DFT results

unsupported (100) nanosheet comprising 6 cationic layers of orthorhombic Pca21-Hf₀.₅Zr₀.₅O₂, polar axis c, Hf and Zr in alternate planes, 1×2 cell, bare, doped with 1 Ce for Hf per 51 Å² cell, dopants in the second cation layer at the face with the lower vacuum level before doping
functional: one-shot HSE06 on r2SCAN+rVV10 orbitals and geometries
remark: not checked against measurements
solution energy per Ce from fluorite-type (C1) CeO₂, precipitating monoclinic HfO₂: 0.447 eV per Ce